ordered Hf₀.₅Zr₀.₅O₂ [Pc], Si at the Hf position complexed with Sr at the Hf position (SiHf–SrHf), polar orthorhombic phase, Hf and Zr in alternate (001) planes, charge -1, spin 1/2, about C1 symmetry, nucleus: Si with 4 O at 1.66 to 1.68 Å, part of the defect, 3.02 Å from the atom with the most spin
functional: DFT-HSE06
remark: this charge is never the stable one; the isotropic part lacks core polarization
²⁹Si Fermi contact term: 14.6 MHz
²⁹Si anisotropic HFCC A_aniso (A∥ = A_iso + 2A_aniso): -0.57 MHz

baddeleyite (O₂Zr), N at the O position (NO), charge +2, at a 3-fold site of O, C1 symmetry, atom: the defect's N, with 1 O and 2 Zr as neighbours
functional: DFT-r2SCAN
highest single-atom vibrational wavenumber with all other atoms frozen: 773 cm^-1
single-atom vibrational frequency along the axis of intermediate stiffness with all other atoms frozen: 564 cm^-1
lowest vibrational wavenumber from the single-atom partial Hessian (all other atoms frozen): 328 cm^-1

bilayer of GaSe-type In2SSe (S-In-In-Se from the bottom) with its upper layer shifted 5/6 of the cell's long diagonal from AbbA AbbA stacking, sites lettered from the bottom, anions in capitals, AbbA BccB is at 1/3
functional: r²SCAN+rVV10
remark: not checked against measurements
ΔE vs. AbbA BccB stacking: 55.02 meV per unit cell
interlayer gap Δz between the interfacial atomic planes: 3.501 Å
dipole potential step (upper vacuum relative to lower vacuum): 350.7 mV

wurtzite AlN [P6₃mc], C at the N position complexed with Zn at the Al position (CN–ZnAl), charge -1, spin 1/2, about C3v symmetry, nucleus: Al with 3 N at 1.89 to 1.92 Å and 1 C at 1.91 Å, 1.91 Å from the atom with the most spin, mean of 3 alike
functional: DFT-HSE06
²⁷Al quadrupolar coupling constant: -7.95 MHz
EFG asymmetry parameter η: 0.58
local spin population from Voronoi analysis: 0.010 electrons
Ns↑ − Ns↓ in the atom's PAW sphere: -0.003 electrons
local p-channel spin population (PAW-sphere projection): -0.002 electrons
d-orbital spin population in the atom's PAW sphere: 0.006 electrons